Calculated properties

compound  space group  functional  bulk modulus B0 [GPa]
Au2CuY  P4/mmm, no. 123  HSE  92
PbGaHf4As6  I-42m, no. 121  r²SCAN  110
Al3NiTi2  P3m1, no. 156  GGA-PBEsol  112
LaInS2  R-3m  GGA-PBEsol  44
WZnSe4  C2/c, no. 15  r2SCAN+rVV10  31
In2Pd3Ge  P6/mmm, no. 191  HSE  111
Ag3PS4  P-43m  GGA-PBEsol  66
Lu2AsTe  R-3m, no. 166  PET-MAD-S 1.6 (machine-learned potential)  78
ordered Hg0.2Zn0.8Te  P3m1, no. 156  Stillinger-Weber (force field)  50
Ba2WO4  I4/mmm  GGA-PBEsol  140
AlZn2Ti3  P4/mmm, no. 123  GGA-PBEsol  122
ScYP2  R-3m, no. 166  GGA-PBEsol  97
SnCaI4  C2/m, no. 12  DFT-LDA  17
Al2ScIn3Sb6  Pmm2, no. 25  r²SCAN  47
GaAgCl3Br  P1, no. 1  PET-OMAD-S (machine-learned potential)  5
CaNbO3  Imma  MACE-MPA-0 (machine-learned potential)  182
Mo2PtNbSe8  Pmm2, no. 25  rVV10  46
CaLaPt2Zn2  P-3m1  GGA-PBEsol  71
Mg4RbP2As  P4/mmm, no. 123  GGA-PBEsol  29
SrNa2SiO4  I-42m, no. 121  HISS  82
MgSc3O  Pm-3m, no. 221  HSE  91
AgCs5I4  I4/mmm, no. 139  PET-MAD-S 1.6 (machine-learned potential)  8
RhZn2Ga  P63/mmc  GGA-PBEsol  133
InScOSe2  P4/nmm, no. 129  SevenNet-l3i5 (machine-learned potential)  45
half-Heusler IrHfSb  -  GGA-PBEsol  169
Al4NP2As  Pmm2, no. 25  GFN1-xTB (tight binding)  73
VLiNaKSe4  I-4, no. 82  GGA-PBEsol  22
Ge13C  I-4m2, no. 119  PET-OMAD-S (machine-learned potential)  73
GaAlMg2As2O2  Pc, no. 7  MACE-MPA-0 (machine-learned potential)  72
MnCoCaGe2  I-4m2, no. 119  GGA-PBEsol  100
Ni2LaPC  Cmcm, no. 63  GGA-PBEsol  148
Al2Cl2I3Br  P1, no. 1  MACE-MPA-0+D3(BJ) (machine-learned potential)  15